At the DFT (PBEsol) level, In3Ga2B2Bi7 (space group R3m) shows a heat of formation of 0.4 eV per atom.
At the DFT (PBEsol) level, Ca₄Sn₂Te₃Se₃ (space group C2/m, #12) (remark: doubtful: it relaxed to a cell whose proportions differ from the given one's by over 8%) shows a computed VBM–CBM gap of 1.2 eV.
At the DFT (r2SCAN) level, CdNiOS (space group P4/nmm, #129) shows a heat of formation of -0.7 eV per atom.
According to PET-MAD-S 1.6+D3(BJ) (machine-learned potential), LaSeCl (space group Pnma, #62) has a volume of 25 Å3/atom.
At the DFT (r2SCAN) level, Mg₆NiPtPd₄ (space group I4/mmm, #139) shows a computed VBM–CBM gap of 0.0 eV.
In the lab, BeO (bromellite, P63mc) shows a highest zone-centre phonon of 1097 cm⁻¹ (Raman). According to DFT-LDA, BeO (beryllium monoxide) (space group P4₂/mnm, #136) (remark: without LO-TO splitting) has a highest optical phonon frequency at Γ of 992 cm^-1.
At the HSE06+BSE level, LuGaB₂O₆ (space group R3̄, #148) (remark: doubtful) shows a ground-state direct-exciton binding energy of 1.593 eV, a lowest bright exciton energy of 5.708 eV and a refractive index n at 589 nm with electron-hole interaction of 1.917.
According to HISS, ZrSi₂CGe₂ (space group Imm2, #44) (-3% (100) biaxial strain) has a computed VBM–CBM gap of 0.0 eV.